First-principles data

With PBEsol, we obtain for a 3-atom Rh cluster on α-cristobalite SiO2(101) at 4.9 F nm⁻² (lowest form found, unreacted with the surface) (remark: the same calculation in r2SCAN+rVV10 missed its lab check; rests on an intact structure that is metastable against reacting with the surface; the flat form isn't level) an energy per atom relative to the bulk metal of 3.79 eV and a binding energy per atom against free atoms (positive if bound) of 2.89 eV.

With ωB97M-V/SMD//B3LYP-D4, we obtain for the third transition state in the aqueous cleavage of the Ti-O bond of Ti(OH)3-OTi(OH)3 (a cluster model of TiO2) by HO2⁻ (keeping its O-O bond) (3 further explicit waters, etchant at 1 mol/L, a path on which the metal first binds the new group; at this point: Ti-O forms and 2 H transfers) a Ti-O Wiberg bond order (bond to the leaving group) of 1.11, an intrinsic atomic orbital charge on the central Ti of 1.46 e, an intrinsic atomic orbital charge on the leaving O of -0.78 e and a Ti-O Wiberg bond order (forming bond) of 0.44.

Calculations on polar orthorhombic (Pca21) HfO2 with La on 6.25% of the cation sites and Mo on 3.12% of the cation sites (stress-free, one quasi-random Hf29La2MoO64 cell, uniform polarization reversal with the polar and spacer layers swapping roles) with PBEsol (remark: the same calculation in r2SCAN+rVV10 missed its lab check; another path to the same state is lower; real films switch at far lower fields) yield an intrinsic coercive field from the path's steepest slope (forward) of 11.6 MV/cm and an intrinsic coercive field from the path's steepest slope (backward) of 11.7 MV/cm.

Calculations on tetragonal Nb3Si2 (space group P4/mbm, #127) (r2SCAN structure) with r²SCAN yield a ballistic conductance per area (across the (001) plane) of 0.446 ×10¹⁵ S/m², a ballistic conductance per area (across the (100) plane) of 0.646 ×10¹⁵ S/m², a ballistic conductance per area (across the (110) plane) of 0.620 ×10¹⁵ S/m², a ballistic conductance per area (across the (101) plane) of 0.505 ×10¹⁵ S/m² and a ballistic conductance per area (across the (111) plane) of 0.533 ×10¹⁵ S/m².